## Nd₂CuO₄ (space group Cmce)
DFT-r2SCAN results
shear modulus: 65 GPa
Young's modulus: 169 GPa

## AgBiO₂ (space group P2₁/m)
DFT-HSE06 results
volume: 18.5 Å³ per atom

## ZnSiO3 (space group Cmme), compare: mixture
PBEsol against the same mixture results
energy in PBEsol above the mixture of its competing phases: 40 meV per atom

## KGeCl₃ (space group R-3)
r2SCAN+rVV10 results
net magnetic moment: 0.00 μB per atom